Simulation summary

Within PET-OMAD-S (machine-learned potential), Ba<sub>3</sub>NSn (No. 194) (remark: without LO-TO splitting) is found to have a top zone-centre optical mode of 414 cm-1. Within PBEsol, a bromine atom occupying a selenium lattice site in AgBaS<sub>2</sub>SeY (No. 63) (1 in every 6 substituted) is found to have a substitution energy E<sub>sub</sub> of 0.74 eV.